Calculated properties

## LaLuAg2Cu2Zn6 (space group Imm2), +1.6% biaxial strain in the (010) plane, other dimensions held
HSE06 results
computed band gap: 0.00 eV